Computed values

Calculations on substitutional Sc on the Zr site (Sc_Zr) in Zr₃O (P6₃22, #182) (substituted fraction x = 1/18) with r2SCAN yield an energy of substitution of -0.14 eV.